Computed values

We ran PBEsol on HSE06 bands + spin-orbit coupling on MgScNO (space group P4/mmm) (+2.4% uniaxial strain along [001]) and found that its average electron mobility perpendicular to the stress at 300 K is 700.2 cm² V⁻¹ s⁻¹, its 300 K hole mobility μ_p, avg. over crystal directions is 306.3 cm² V⁻¹ s⁻¹ and its mean transverse hole mobility μ_h (⊥ loading axis, T = 300 K) is 444.0 cm² V⁻¹ s⁻¹. When AlBP2 (space group P3m1) (+1% uniaxial strain along [11-20]) is calculated with PBEsol on HSE06 bands + spin-orbit coupling (remark: doubtful), the average electron mobility perpendicular to the stress at 300 K is 733.5 cm² V⁻¹ s⁻¹.